DFT results

With r2SCAN ΔSCF on r2SCAN+rVV10 geometries, we obtain for a surface Si atom (bonded to Si and 2 Ge, and to O of the adsorbate; 0.5 Å below the adsorbate-free surface's top heavy atom) beside intact adsorbed O3 on pristine Si<sub>0.5</sub>Ge<sub>0.5</sub>(100) with buckled dimers in a p(2×2) arrangement (θ = 0.82 nm⁻²) (remark: one random arrangement of the alloy; at best metastable, as a reacted form is lower) a core-level Si 2p3/2 binding energy (from the vacuum level of the adsorbate-free surface, calibrated to one measured line) of 104.60 eV, a core-level Si 2p3/2 binding-energy shift (relative to the substrate's own line) of 0.39 eV, an initial-state part of the Si 2p3/2 shift (relative to the substrate's own line) of 0.11 eV and a final-state (screening) part of the Si 2p3/2 shift (relative to the substrate's own line) of 0.28 eV.
With PBEsol ΔSCF on r2SCAN+rVV10 geometries, we obtain for a surface Si atom (bonded to F and 3 Si, and to N of the adsorbate; 1.1 Å below the adsorbate-free surface's top heavy atom) beside intact adsorbed Ta(NMe2)5 on Si(100)-(2×1) with two F atoms per dimer, one at each end (θ = 0.85 nm⁻²) (remark: its lab check passed, but had no case like this; at best metastable, as a reacted form is lower) a core-level Si 2p3/2 binding energy (from the vacuum level of the adsorbate-free surface, calibrated to one measured line) of 106.78 eV and a core-level Si 2p3/2 binding-energy shift (relative to the substrate's own line) of 1.14 eV.
Calculations on a surface Si atom (bonded to 4 Co and 2 Si, and to Nb of the adsorbate; 1.6 Å below the adsorbate-free surface's top heavy atom) beside reacted NbCl5 (split into Cl3Nb (on Co and Si) and 2 × Cl (on Si)) on clean Si-Co-Si trilayer-terminated CoSi<sub>2</sub>(111) (θ = 0.91 nm⁻²) with r2SCAN ΔSCF on r2SCAN+rVV10 geometries (remark: its lab check passed, but had no case like this; other products may be lower) yield a core-level Si 2p3/2 binding energy (from the Fermi level, calibrated to one measured line) of 99.32 eV, a core-level Si 2p3/2 binding-energy shift (relative to the substrate's own line) of -0.07 eV, an initial-state part of the Si 2p3/2 shift (relative to the substrate's own line) of 0.00 eV and a final-state (screening) part of the Si 2p3/2 shift (relative to the substrate's own line) of -0.07 eV.
With RPBE ΔSCF on r2SCAN+rVV10 geometries, we obtain for a Si atom (bonded to 4 H, and to 3 Ru of the surface) of intact adsorbed SiH3 on Ru(0001) with 1 ML of H in fcc sites (θ = 0.99 nm⁻²) (remark: its lab check passed, but had no case like this; a bond of the surface opens) a core-level Si 2p3/2 binding energy (from the Fermi level, calibrated to one measured line) of 99.99 eV.
Calculations on a surface Si atom (bonded to Si and 4 Ti, and to 2 C and Co of the adsorbate; level with the adsorbate-free surface's top heavy atom) beside intact adsorbed dicobalt hexacarbonyl tert-butylacetylene on bare TiSi<sub>2</sub> (001) substrate (C54 phase) (θ = 0.64 nm⁻²) with PBEsol ΔSCF on r2SCAN+rVV10 geometries (remark: its lab check passed, but had no case like this; the thin slab distorts; the surface is metastable, as it has a lower form; partly dissociated, with a bond stretched by over 18%) yield a core-level Si 2p3/2 binding energy (from the Fermi level, calibrated to one measured line) of 99.81 eV and a core-level Si 2p3/2 binding-energy shift (relative to the substrate's own line) of 0.65 eV.
Calculations on a Si atom (in C2H8NSi; bonded to 2 H and N, and to N of the surface) of reacted SiH3(NMe2) (split into C2H8NSi (on N and Si) and H (on Si)) on pristine (0001) facet of β-phase Si<sub>3</sub>N<sub>4</sub> (θ = 0.67 nm⁻²) with PBEsol ΔSCF on r2SCAN+rVV10 geometries (remark: its lab check passed, but had no case like this; the surface is metastable, as it has a lower form; other products may be lower) yield a core-level Si 2p3/2 binding energy (from the vacuum level of the adsorbate-free surface, calibrated to one measured line) of 107.35 eV and a core-level Si 2p3/2 binding-energy shift (relative to the substrate's own line) of 0.62 eV.
Calculations on a Si atom (in H5Si2; bonded to 3 H and Si) of reacted Si2H6 (split into H5Si2 (on Hf and O) and H (on Hf)) on clean (001)-oriented monoclinic HfO<sub>2</sub> surface (θ = 0.95 nm⁻²) with PBEsol ΔSCF on r2SCAN+rVV10 geometries (remark: its lab check passed, but had no case like this; the surface is metastable, as it has a lower form; other products may be lower) yield a core-level Si 2p3/2 binding energy (from the vacuum level of the adsorbate-free surface, calibrated to one measured line) of 106.04 eV.
Calculations on a Si atom (in Cl3Si; bonded to 3 Cl, and to O of the surface) of the adsorbed product of the step Si2Cl6 → SiCl3* + SiCl3* (SiCl3 = trichlorosilyl) on bare rutile TiO2(110) (coverage 0.87 per nm²) with r2SCAN ΔSCF on r2SCAN+rVV10 geometries (remark: its lab check passed, but had no case like this; the product may have lower forms) yield a core-level Si 2p3/2 binding energy (from the vacuum level of the adsorbate-free surface, calibrated to one measured line) of 108.81 eV.